Simulation summary

crystal  space group  system  method  surface energy [J/m2]
rhombohedral RhCo(10-10) surface  R-3m  6.1 Å thin film  DFT-PBE  2.18
InGaO3 II(10-10) surface  -  11.5 Å thin film  DFT-PBEsol  1.05